Within DFT-r2SCAN, a Ga atom (neighbours O at 1.79, 1.85, 1.85 and 2.00 Å; nearest metal Ga at 2.84 Å; 3.05 Å from the defect) at an O vacancy (charge +2; the missing O was bonded to 1 In and 2 Ga; nearest metals Ga at 2.0 Å, In at 2.4 Å, Ga at 3.0 Å, Ga at 3.1 Å and Ga at 3.2 Å) in amorphous oxide with a metal composition of In:Ga:Zn = 1:2:1 (remark: such values missed their lab check; a learned potential made the glass) is found to have a quadrupole coupling C_Q of ⁷¹Ga of 32.5 MHz and a field-gradient asymmetry η of 0.60.
Within r2SCAN+rVV10, Ru at the CSL interface of Rh(111) with two graphene layers (1 solute atom/0.81 nm², supercell matching 13:16 surface cells, rotation θ = 13.9°, ε(graphene) = -1.6%, -1.6%) (remark: not checked against measurements; an idealized interface, with no sites tried inside the graphene; the host has moments that may be an artifact) is found to have a free-surface segregation energy from a substitutional site in bulk Rh (negative if bound) (solute on the Rh fracture surface) of -0.11 eV.
a shorted capacitor of tetragonal (P4mm) KNbO3 (001) between Fe(001) electrodes (17 cation planes thick, ending in KO, bcc Fe strained to fit the film, abrupt single-domain model, at the interface that the polarization points toward) was studied in r2SCAN+rVV10 (remark: not checked against measurements), where its areal density of contacts from the film's O to the electrode's Fe equals 6.3 per nm², its shortest length of contacts from the film's O to the electrode's Fe equals 1.97 Å, its mean length of contacts from the film's O to the electrode's Fe equals 1.97 Å, its areal density of contacts from the film's K to the electrode's Fe equals 31.7 per nm², its shortest length of contacts from the film's K to the electrode's Fe equals 2.68 Å and its mean length of contacts from the film's K to the electrode's Fe equals 3.39 Å.
Within PBE0-D3(BJ) on r2SCAN+rVV10 geometries, the reaction Si-O + NH3 → Si-NH2 + H-O of one molecule with one Si-O bond in densified form of amorphous SiO₂ (averaged over 3 representative bonds) (remark: the same calculation in r2SCAN+rVV10 missed its lab check on reaction energies; the glass is a bond-switching model; at some sites the attacked bond doesn't fully break) is found to have a reaction energy (from the free gas and the empty glass, negative if favourable) of 1.37 eV.
Within DFT-r2SCAN, an O atom (bonded to 4 In; 3.42 Å from the defect) at interstitial H (charge -1; as a hydroxyl; nearest metals In at 2.5 Å, In at 2.7 Å, In at 2.9 Å, In at 2.9 Å and In at 3.1 Å) in amorphous In₂O₃ (a-In₂O₃) (remark: such values missed their lab check; a learned potential made the glass; the structure isn't a minimum in HSE06; it may ionize in a larger cell; metals trap two of the electrons, and in HSE06 such forms are almost never as stable as charge +1) is found to have a quadrupole coupling C_Q of ¹⁷O of 1.96 MHz and a field-gradient asymmetry η of 0.32.
Within CCSD(T)//ωB97X-D3(BJ), the gas-phase ligand-exchange reaction TaCl₅ + In(CH₃)₃ → Ta(CH₃)Cl₄ + In(CH₃)₂Cl (remark: not checked against measurements) is found to have a reaction enthalpy at 298 K of -32.4 kJ/mol.
the reaction Al(CH3CH(CH2)CH3)3Cl* → Al(CH3CH(CH2)CH3)3* + Cl* on Al/Ir-terminated IrAl(110) was studied in harmonic transition-state theory on rev-vdW-DF2 (remark: this method missed its lab check on barriers; a bond is so stretched that an adsorbate may be little more than its pieces; the saddle has no imaginary mode on a rigid slab; the barrier may be too low, as DFT didn't follow the whole path), where its log10 of the forward rate constant in s⁻¹ (200 °C) equals 8.1, its log10 of the forward rate constant in s⁻¹ (300 °C) equals 9.0 and its log10 of the forward rate constant in s⁻¹ (400 °C) equals 9.6.
An O atom (bonded to 2 In and 1 Ga; 3.06 Å from the defect) at interstitial H (charge -1; as a hydroxyl; nearest metals Ga at 2.5 Å, Ga at 2.6 Å, In at 2.6 Å, Ga at 2.8 Å and In at 2.8 Å) in amorphous In-Ga-O with In:Ga = 1:2 was studied in DFT-r2SCAN (remark: not checked against measurements; a learned potential made the glass; metals trap two of the electrons, and in HSE06 such forms are almost never as stable as charge +1; includes a lasting rearrangement of the glass; without the cell's charged background, about 0.2 eV higher per unit of positive charge; with the core hole its sign may differ), where its initial-state O 1s binding-energy shift (relative to its element's mean in the defect-free film) equals -0.11 eV and its initial-state O 1s binding-energy shift (relative to the same atom without the defect) equals 0.02 eV.
Within r2SCAN with HSE06 band edges, an I_Sb center in cubic ordered AlSb₀.₁₂₅As₀.₈₇₅ in F-43m (alloy with an ordered atomic arrangement) is found to have a transition level above valence band (+2/0) of 1.37 eV and a transition level below conduction band (+2/0) of 0.29 eV.
The reaction N-Zr(NH2)(NMe2)2* + NH3 → N-Zr(NH2)2(NMe2)* + HNMe2 (co-reactant's ligand exchange; following N-H* + Zr(NMe2)4 → N-Zr(NMe2)3* + HNMe2 and then N-Zr(NMe2)3* + NH3 → N-Zr(NH2)(NMe2)2* + HNMe2; the grafted Zr is bonded to one NH and one NH2 of the surface) on NH₂/NH-terminated β-Si₃N₄(0001) (6.0 and 6.0 nm⁻², respectively) (A_cell = 1.50 nm²) was studied in r2SCAN+rVV10, where its highest occupied level of the slab (after the step, with any gaseous product gone, relative to vacuum) equals -4.35 eV, its lowest unoccupied level of the slab (after the step, with any gaseous product gone, relative to vacuum) equals -0.76 eV and its change in the cell's outward dipole (after the step, with any gaseous product gone, from the surface before the step) equals 0.38 e Å.
Within DFT-HSE06, As_Si–H complex near the interface of HfO₂/SiO₂ on Si₀.₇₅Ge₀.₂₅(001) strained to Si (3.1 Å below interface 1 on the Si₀.₇₅Ge₀.₂₅ side, top SiO₂/Si₀.₇₅Ge₀.₂₅(001) interface) (remark: one site in one model; a metastable level; the passivant doesn't stay bonded at the defect; this method missed its lab check) is found to have a transition level above valence band of Si0.75Ge0.25 (+2/+1) of 0.03 eV.
Within HSE06 on r2SCAN geometries, an O atom (bonded to 3 Ga at 1.86 to 1.90 Å) in amorphous Ga-Zn-O with Ga:Zn = 5:1 (melt-quench model no. 5, without defects) (remark: such values missed their lab check; a learned potential made the glass) is found to have a quadrupole coupling C_Q of ¹⁷O of 6.38 MHz.
hydrogen interstitial defect in a-In-Sn-O, In/Sn = 5/1 (155-atom supercell, sample 2) was studied in HSE06 + transition-state theory with r2SCAN prefactors (remark: a learned potential made the glass; the activation energy is too high, to judge by measurements on In-Ga-Zn oxides), where its activation energy of the defect's diffusivity (charge +1, 100 to 400 °C) equals 1.38 eV and its log10 of the diffusivity's Arrhenius prefactor in cm²/s (charge +1, 100 to 400 °C) equals -2.0.
Within DFT-HSE06, hydrogen interstitial (H_i) in a-In-Sn-Zn-O with In:Sn:Zn = 4:1:1 (remark: a learned potential made the glass; not checked against measurements; only 5 of 18 sites gave a value; in r2SCAN it would probably ionise first at some sites; a larger cell would probably lower r2SCAN's barrier at most sites) is found to have a standard deviation over sites of the lowest single-hop barrier (charge -1, from H on metal to a hydroxyl) of 0.36 eV.
CHOH on Ir(111) in the presence of preadsorbed EtCp (1.9 ligands/nm²) (slab cell with a surface area of 1.61 nm²) was studied in r2SCAN+rVV10//rev-vdW-DF2 (remark: the same calculation in rev-vdW-DF2 missed its lab check on clean surfaces), where its formation energy (against CH4(g), H2O(g) and H2(g)) equals 1.20 eV.
Within harmonic transition-state theory on optB88-vdW//rev-vdW-DF2, WO₂F₂(a) → WO₂F(a) + F(a) on Si-terminated t-WSi₂(112) predosed to a coverage of 4.8 O atoms/nm² (slab cell with a surface area of 1.24 nm²) (remark: the same calculation in rev-vdW-DF2 missed its lab check on clean surfaces' barriers; the surface itself rearranges; the barrier may be too high, as the path starts above the reactants' lowest state; the saddle has no imaginary mode on a rigid slab) is found to have a log10 of the forward rate constant in s⁻¹ (200 °C) of 8.3, a log10 of the forward rate constant in s⁻¹ (300 °C) of 9.0, a log10 of the forward rate constant in s⁻¹ (400 °C) of 9.6 and a log10 of the backward rate constant in s⁻¹ (300 °C, per site at unit coverages) of 4.0.
the gas-phase ligand-exchange reaction SiHCl(CH₃)₂ + AlH₃ → SiH₂ClCH₃ + AlH₂(CH₃) was studied in r2SCAN-D4//ωB97X-D3(BJ) (remark: not checked against measurements), where its activation enthalpy at 298 K (from separated reactants, singlet path) equals 63.8 kJ/mol.
Within PBEsol on HSE06 geometries, C on Si's site next to interstitial C in 4H-SiC in P63mc (4H polytype, charge +1, spin 1/2, on the quasi-cubic site of Si, about Cs symmetry, nucleus: C with 4 Si at 1.88 to 1.89 Å, 4.24 Å from the atom with the most spin, mean of 2 alike) is found to have an isotropic ¹³C hyperfine coupling a of 10.9 MHz, an axial ¹³C hyperfine coupling b (A∥ = a + 2b) of 1.52 MHz and a net spin on the atom (in its Voronoi cell) of 0.016 electrons.
the aqueous cleavage of the Si-C bond of Si(OH)2-CH2 in the ring Si(OH)2CH2(SiH2CH2) (a cluster model of SiC or SiCO) by OH⁻ (3 additional explicit water molecules, 1 M etchant, associative mechanism) was studied in LC-ωPBE-D3(BJ)/SMD//B3LYP-D4 (remark: this method missed its lab check; the change with temperature is unreliable), where its log10 of the Eyring rate per bond in s⁻¹ (80 °C, 1 mol/L of etchant) equals 2.8.
An O atom (bonded to 4 In; 3.37 Å from the defect) at an O vacancy holding one H (charge +1; as H on metal; the missing O was bonded to 3 In and 1 Ga; nearest metals In at 2.2 Å, In at 2.2 Å, In at 2.2 Å, Ga at 2.3 Å and Ga at 4.0 Å) in amorphous In-Ga oxide (In:Ga = 2:1) was studied in LAK on r2SCAN geometries (remark: such values missed their lab check; a learned potential made the glass), where its quadrupole coupling C_Q of ¹⁷O equals -1.53 MHz.
Within rev-vdW-DF2, adsorbed SiH₃CH₃ on CoSi(100) (mixed Co/Si termination, CO precoverage 3.4 nm⁻²) (slab cell with a surface area of 1.17 nm²) is found to have a net Bader charge on the adsorbate of -0.09 e, a work function change on adsorption of -0.38 eV and a highest harmonic wavenumber of the adsorbate of 3042 cm-1.
Within PBEsol ΔSCF on HSE06 geometries, an N atom (bonded to 3 Ga at 1.84 to 1.85 Å; 2.1 Å from the defect's centre; 6.2 Å into the GaN from the interface at the N face (000-1) of GaN) at a Ga vacancy (charge -3; 6.1 Å into the GaN from the interface at the Ga face (0001) of GaN) in a stack of GaN(0001)–Al₂O₃ interface structure (remark: atoms' shifts narrowly missed their lab check; one small model of the interface; the glass has partly ordered) is found to have a core-level N 1s binding-energy shift (relative to the same atom without the defect) of -2.39 eV, an initial-state part of the N 1s shift (relative to the same atom without the defect) of -2.43 eV and a final-state (screening) part of the N 1s shift (relative to the same atom without the defect) of 0.04 eV.
the reaction CH3CH2CH2CH3* → CH3CH2CH2CH2* + H* on Si/Ti-terminated C54-TiSi2(131) (axes a < b < c) was studied in RPBE//rev-vdW-DF2 (remark: not checked against measurements), where its reaction energy (each species adsorbed separately) equals 0.37 eV.
Within DD-r2SCAN, the (Mg_Ga–Fe_Ga) defect complex in monoclinic Ga₂O₃ (lowest-energy structure taken separately for each charge) (remark: the supercell may bias an open shell's anisotropy; not checked against measurements) is found to have a lowest principal value of the elastic dipole (positive if it expands the crystal) (charge -1, Fermi level at the valence band top) of 5.2 eV, a middle principal value of the elastic dipole (positive if it expands the crystal) (charge -1, Fermi level at the valence band top) of 6.5 eV and a highest principal value of the elastic dipole (positive if it expands the crystal) (charge -1, Fermi level at the valence band top) of 6.8 eV.